[PBEsol] Mg₄Pd₅Cu intermetallic (space group P4/mmm), Au_{Pd} center (next to 4 Cu, 4 Mg and 6 Pd), substitution level 1/20: density of states within about 0.4 eV of the Fermi level = 0.308 states/eV per atom
[MS0] HfNbN2 (space group P-6m2): density of states within about 0.4 eV of the Fermi level = 0.286 states/eV per atom
[LDA] SrAuZn₃ intermetallic (space group I4mm): density of states within about 0.4 eV of the Fermi level = 0.493 states/eV per atom
[HSEsol] V₃C₂Si (space group P6₃/mmc): density of states within about 0.4 eV of the Fermi level = 0.501 states/eV per atom
[PBEsol] La₈GeSe₇ (space group I4/mmm): density of states within about 0.4 eV of the Fermi level = 0.539 states/eV per atom
[HSE06] Zr3Pt5 (space group P4/mmm), Ta substituting for Zr (14-fold site), 1 in 12: density of states within about 0.4 eV of the Fermi level = 0.353 states/eV per atom
[r2SCAN] Ti5B6 (space group Cmmm), Ta substituting for Ti (site 3 of 3), 1 in 20 (remark: doubtful: the average over energy may be far from the value at the Fermi level itself, and can even change the other way): density of states within about 0.4 eV of the Fermi level = 0.405 states/eV per atom
[HSE06] MgZrPd intermetallic (space group P31m), neutral Bᵢ center, supercell of 27 atoms (remark: doubtful: the average over energy may be far from the value at the Fermi level itself, and can even change the other way): density of states within about 0.4 eV of the Fermi level = 0.601 states/eV per atom
[BEEF-vdW] La₃Y₅S₈ (lanthanum yttrium sulfide) (space group R3̄m), neutral V_{Y} center (site 2 of 3), supercell of 32 atoms: density of states within about 0.4 eV of the Fermi level = 0.480 states/eV per atom
[HISS] Hf₈C₃N₂ (space group C2/m), Se_{C} center (site 2 of 2), substitution level 1/6: density of states within about 0.4 eV of the Fermi level = 0.357 states/eV per atom
[PBEsol] PtPdNi3 (space group C2/m), Ag substituting for Pd, 1 in 6: density of states within about 0.4 eV of the Fermi level = 1.453 states/eV per atom, spin polarisation near the Fermi level = -53.61 %, net spin moment of the cell = 15.88 μB, largest spin moment on one atom = 0.784 μB
[r2SCAN] Sr₃AlO (strontium aluminum oxide) (space group Pm3̄m), N_{O} center, substitution level 1/8: density of states within about 0.4 eV of the Fermi level = 0.682 states/eV per atom
[LDA] Y5AgIn4 (space group P4/mmm): density of states within about 0.4 eV of the Fermi level = 0.736 states/eV per atom
[vdW-DF2] HfZrAu₂Ge₄ (hafnium zirconium gold germanide) (space group P4mm), neutral V_{Hf} center, supercell of 32 atoms: density of states within about 0.4 eV of the Fermi level = 0.458 states/eV per atom
[r2SCAN+SOC] HfZr₂AlC (hafnium zirconium aluminum carbide) (space group Cmc2₁): density of states within about 0.4 eV of the Fermi level = 0.599 states/eV per atom
[HSE06] Ni₅Pt₃Sn₈ intermetallic (space group C2/m): density of states within about 0.4 eV of the Fermi level = 0.313 states/eV per atom
[SG4] AgCuAl₃ intermetallic (space group I4mm), neutral V_{Cu} center, supercell of 45 atoms (remark: doubtful): density of states within about 0.4 eV of the Fermi level = 0.346 states/eV per atom
[mBEEF] Mg15Sb (space group P-6m2): density of states within about 0.4 eV of the Fermi level = 0.371 states/eV per atom
[PBEsol] Sc₄Ge₂N (space group I4/mmm), S_{N} center, substitution level 1/5: density of states within about 0.4 eV of the Fermi level = 0.634 states/eV per atom
[LDA] Mg₁₅Rh₃Cu₂Hg intermetallic (space group C2/m): density of states within about 0.4 eV of the Fermi level = 0.416 states/eV per atom
[r2SCAN] Ti₂Pd₂Au₂InAl (space group P4̄m2), neutral V_{Al} center, supercell of 32 atoms (remark: doubtful: the average over energy may be far from the value at the Fermi level itself, and can even change the other way): density of states within about 0.4 eV of the Fermi level = 0.593 states/eV per atom
[HSEsol] Sr₁₀Si₁₀O (space group C2/m): density of states within about 0.4 eV of the Fermi level = 0.243 states/eV per atom
[r2SCAN+D3(BJ)-ATM] NbMo₃As₆ (niobium molybdenum arsenide) (space group Cm), neutral Nb_{As} center (site 6 of 6), supercell of 30 atoms: density of states within about 0.4 eV of the Fermi level = 0.434 states/eV per atom
[r2SCAN+D3(BJ)-ATM] V₆PtGa intermetallic (space group Pm3̄), neutral Vac_{Ga} center, supercell of 32 atoms: density of states within about 0.4 eV of the Fermi level = 1.146 states/eV per atom
[HISS] La₄Al₂O (lanthanum aluminum oxide) (space group I4/mmm): density of states within about 0.4 eV of the Fermi level = 0.568 states/eV per atom
[PBEsol] Co₆PdNi intermetallic (space group P3m1), Cu_{Co} center (site 5 of 6), 16.7% Cu-doped: density of states within about 0.4 eV of the Fermi level = 0.964 states/eV per atom, spin polarisation near the Fermi level = -58.94 %, net spin moment of the cell = 9.172 μB, largest spin moment on one atom = 1.817 μB
[TASK] L12 VRh₃: density of states within about 0.4 eV of the Fermi level = 0.641 states/eV per atom
[BEEF-vdW] ZrTiMoCu (space group F-43m), Hf substituting for Ti, 1 in 8: density of states within about 0.4 eV of the Fermi level = 0.783 states/eV per atom
[PBEsol] HfZr₂Pd₄As₄ (hafnium zirconium palladium arsenide) (space group P1): density of states within about 0.4 eV of the Fermi level = 0.254 states/eV per atom
[HSE06] Nb₃S₄ (niobium sulfide) (space group P6₃/m): density of states within about 0.4 eV of the Fermi level = 0.311 states/eV per atom
[r2SCAN+SOC] AlB2-type NbB₂, Y_{Nb} center, 12.5% Y-doped: density of states within about 0.4 eV of the Fermi level = 0.310 states/eV per atom
[HSEsol] Pd₄GeSi₃ (space group Pm), Sn_{Si} center (site 3 of 3), substitution level 1/12: density of states within about 0.4 eV of the Fermi level = 0.226 states/eV per atom